DFT results

A two-dimensional (2D) nanosheet of ordered Sn0.5Ge0.5Sb2Te4 was studied in DFT-LDA, where its EA equals 4.4 eV.

Within WC, Cu2In in P63/mmc (on the lattice of Au2In) is found to have a D(E) averaged from about 0.2 eV below to about 0.2 eV above EF of 0.290 states/eV per atom.